DFT results

With optB88-vdW, we obtain for Mg2ZnHgSSe3 in Pm (at 4 GPa) a harmonic mean of the directional hole effective masses of 0.323 m_e.
Calculations on Ba2BiTaO6 in R-3 (+2.4% shear strain between [1-100] and [0001]) with r2SCAN meta-GGA (remark: doubtful) yield a harmonic mean of the directional hole effective masses of 0.406 m_e.
Calculations on C2H7N3O2 in P-1, #2 with r2SCAN+rVV10 (remark: doubtful) yield a harmonic mean of the directional hole effective masses of 3.296 m_e.
With r2SCAN+D3(BJ), we obtain for AlBiO3 in C2/m, #12 (-2% biaxial strain in the (001) plane) a harmonic mean of the directional hole effective masses of 1.304 m_e.
Calculations on PbSnS2 in Amm2, #38 (+1% biaxial strain in the (001) plane) with r2SCAN+rVV10 yield a harmonic mean of the directional hole effective masses of 0.219 m_e, an energy relative to the unstrained structure of 1.971 meV per atom and an avg. in-plane stress (+ = tension) of 1.256 GPa.
With mBEEF, we obtain for Sn2TiSSe5 in P3m1, #156 a harmonic mean of the directional hole effective masses of 1.045 m_e.
With PBEsol+D3(BJ), we obtain for C4H6N6Se3 in C2/c, #15 a harmonic mean of the directional hole effective masses of 1.897 m_e.
Calculations on C8H6O4S2W in P-1, #2 (at 1 GPa) with rev-vdW-DF2 yield a harmonic mean of the directional hole effective masses of 3.409 m_e.
Calculations on LuGaO3 in Imma, #74 with DFT (PBEsol) (remark: doubtful) yield a harmonic mean of the directional hole effective masses of 1.337 m_e.
With DFT (PBEsol), we obtain for BaAl2ZrO6 in P2_1/c, #14 (at 10 GPa) a harmonic mean of the directional hole effective masses of 1.420 m_e.
Calculations on SrMg2PbTe4 in P2/m, #10 with WC (remark: doubtful) yield a harmonic mean of the directional hole effective masses of 0.348 m_e.
Calculations on InGa5P6 in Pmm2, #25 (+1.5% shear strain between [100] and [010]) with DFT (PBEsol) yield a harmonic mean of the directional hole effective masses of 0.225 m_e, an energy relative to the unstrained structure of 0.501 meV per atom and a τ_shear of 0.506 GPa.
With AK13, we obtain for GaSF in P3m1, #156 (at 1 GPa) a harmonic mean of the directional hole effective masses of 2.328 m_e.
With DFT (PBEsol), we obtain for Ca2HgO2Br2 in C2/m, #12 a harmonic mean of the directional hole effective masses of 1.096 m_e.
Calculations on BeCd3S4 in I-42m (+2% uniaxial strain along [110]) with TASK yield a harmonic mean of the directional hole effective masses of 0.533 m_e.
Calculations on Ga2Si2S7 in C2/m, #12 with HSE06 hybrid DFT (remark: doubtful) yield a harmonic mean of the directional hole effective masses of 1.581 m_e.
With r2SCAN+D3(BJ), we obtain for C14H12O8S4 in P-1, #2 (-1% uniaxial strain along [001]) a harmonic mean of the directional hole effective masses of 2.169 m_e.
With DFT (PBEsol), we obtain for Ba2HgMoO6 in Fm-3m (remark: doubtful) a harmonic mean of the directional hole effective masses of 0.558 m_e.
Calculations on ZnInGaSnN4 in Aem2 (Cm order with 100% unlike pairs) with AM05 yield a harmonic mean of the directional hole effective masses of 0.148 m_e.
Calculations on NaHSe in P2_1/m, #11 (+2.25% shear strain between [001] and [010]) with r2SCAN meta-GGA (remark: doubtful) yield a harmonic mean of the directional hole effective masses of 0.730 m_e.
With r2SCAN meta-GGA, we obtain for Ba2TiSnO6 in Fm-3m, #225 (remark: doubtful) a harmonic mean of the directional hole effective masses of 1.151 m_e.
Calculations on AlGaPbBr6 in R3, #146 (+1% uniaxial strain along [11-20]) with rev-vdW-DF2 yield a harmonic mean of the directional hole effective masses of 1.213 m_e, an energy relative to the unstrained structure of 0.093 meV per atom and an applied uniaxial stress (σ > 0 for tension) of 0.141 GPa.
With DFT-LDA, we obtain for C7H7ClO4 in P-1, #2 (at 2 GPa) a harmonic mean of the directional hole effective masses of 3.216 m_e.
With v2-sregTM, we obtain for YGaO3 in R3c, #161 a harmonic mean of the directional hole effective masses of 2.330 m_e.